DFT results

Formula, Symmetry, System, Method, Electron affinity [eV]
InS, "R-3m, #166", "isolated sheet, 3 layers", r2SCAN+D3(BJ)-ATM+SOC, 4.65